Calculated properties

When the gas-phase protolysis Pt(MeCp)(CH3)3 + PH3 → Pt(MeCp)(CH3)2(PH2) + CH4 is calculated with PW6B95-D3(BJ)//ωB97X-D3(BJ) (remark: the same calculation in ωB97M-V missed its lab check on transition metals' reaction enthalpies), the reaction enthalpy at 298 K is -92.6 kJ/mol. We ran PBE0-D3(BJ)//ωB97X-D3(BJ) on the reaction of Nb(CH<sub>3</sub>)<sub>3</sub>Cl<sub>2</sub> with CH<sub>3</sub>OH to form Nb(CH<sub>3</sub>O)(CH<sub>3</sub>)<sub>2</sub>Cl<sub>2</sub> and CH<sub>4</sub> in the gas phase (remark: the same calculation in ωB97M-V missed its lab check on transition metals' reaction enthalpies) and found that its reaction enthalpy at 298 K is -167.4 kJ/mol. We ran CCSD(T)//ωB97X-D3(BJ) on the gas-phase ligand exchange PtH2(CH3)Cp + AlH3 → PtH3Cp + AlH2(CH3) (remark: not checked against measurements) and found that its reaction enthalpy at 298 K is -67.8 kJ/mol. When the gas-phase ligand exchange WH2Cp2 + AlI3 → WHCp2I + AlHI2 is calculated with PBE0-D3(BJ)//ωB97X-D3(BJ) (remark: not checked against measurements), the reaction enthalpy at 298 K is 52.8 kJ/mol.